AgMg2AlTe4 [I-42m] by HSEsol => ΔHf -0.74 eV atom⁻¹
tetragonal Ga₂GeTe [I-42d, No. 122] by HSE06 => ΔHf -0.25 eV atom⁻¹
monoclinic AgNiPd₂O₆ [C2/m, No. 12] by r2SCAN => ΔHf -0.57 eV atom⁻¹
orthorhombic Sr₅Nb₅O₁₇ [Pnnm, No. 58] by r2SCAN => ΔHf -3.19 eV atom⁻¹
Rb2Mg2Si2O7 [P-31m] by r2SCAN => ΔHf -2.75 eV atom⁻¹
orthorhombic Mg₆RhAg₅ [Immm, No. 71] by r2SCAN => ΔHf -0.26 eV atom⁻¹
monoclinic Sc₄SbTe₄ [C2/m, No. 12] by r2SCAN+rVV10 => ΔHf -1.37 eV atom⁻¹
HgC4F6 [P-1] by rev-vdW-DF2 => ΔHf -0.82 eV atom⁻¹
Y2Zr2N3 [R-3m] by r2SCAN => ΔHf -1.61 eV atom⁻¹
orthorhombic Ag₂S [Cmcm, No. 63] by r2SCAN => ΔHf -0.12 eV atom⁻¹ [experiment: Ag2S (alpha orthorhombic, P21/c): formation enthalpy = -32.59 kJ/mol, or -0.1126 eV/atom]
cubic Sn [Fm-3m, No. 225] by r2SCAN+rVV10 => ΔHf 0.19 eV atom⁻¹ [experiment: Sn (grey tin, Fd-3m): formation enthalpy = -2.09 kJ/mol (298 K, relative to white tin)]
CrVO4-type VPO₄ by r2SCAN+U => ΔHf -2.57 eV atom⁻¹
Rh2VSn [I4/mmm] by r2SCAN => ΔHf -0.49 eV atom⁻¹
HfZr5Zn4 [P4mm] by r2SCAN => ΔHf -0.25 eV atom⁻¹
BeSiSbP [Cc] by r2SCAN => ΔHf -0.17 eV atom⁻¹
orthorhombic Tb₂Ni₂Zn [Immm, No. 71] by r2SCAN => ΔHf -0.46 eV atom⁻¹
orthorhombic La₃SnS₆ [Cmc2₁, No. 36] by r2SCAN+rVV10 => ΔHf -1.98 eV atom⁻¹
orthorhombic PdS₂ by r2SCAN+rVV10 => ΔHf -0.35 eV atom⁻¹ [experiment: formation enthalpy = -81.2 kJ/mol (298 K)]
rhombohedral GaCrO₃ [R-3, No. 148] by HSEsol => ΔHf -2.23 eV atom⁻¹
monoclinic Sr₂Ir₃Ga₉ [C2/c, No. 15] by r2SCAN => ΔHf -0.58 eV atom⁻¹
Ba3Dy4O9 [R32] by r2SCAN0 => ΔHf -3.50 eV atom⁻¹
tetragonal CuAl₂Se₄ [I-4, No. 82] by LDA => ΔHf -0.59 eV atom⁻¹
hexagonal Lu₃NiRhIn₄ [P-6, No. 174] by r2SCAN+rVV10 => ΔHf -0.64 eV atom⁻¹
monoclinic Cs₄Rb₂O [P2₁/m, No. 11] by r2SCAN => ΔHf -0.48 eV atom⁻¹
Sr5Bi3N [I4/mcm] by r2SCAN+rVV10 => ΔHf -1.04 eV atom⁻¹
tetragonal CuMg₂GaSe₄ [I-4, No. 82] by r2SCAN+rVV10 => ΔHf -0.98 eV atom⁻¹
orthorhombic AuSi [Cmcm, No. 63] by r2SCAN => ΔHf -0.01 eV atom⁻¹
tetragonal ordered Sr₀.₅Ca₀.₅O₂ [P4/mmm, No. 123] by r2SCAN => ΔHf -2.06 eV atom⁻¹
PbSnO3 [R-3] by HSE06+D3 => ΔHf -0.93 eV atom⁻¹
DyTiO3Cl [C2/m] by r2SCAN+rVV10 => ΔHf -3.48 eV atom⁻¹
trigonal Pb₃Zn₃(TeO₆)(PO₄)₂ [P321, No. 150] by r2SCANh => ΔHf -1.85 eV atom⁻¹
monoclinic BaMg₂Si₂O₇ [C2/c, No. 15] by r2SCAN => ΔHf -3.15 eV atom⁻¹